Simulation summary

SrAs2O6 [P-31m] | r²SCAN | formation energy -1.93 eV/atom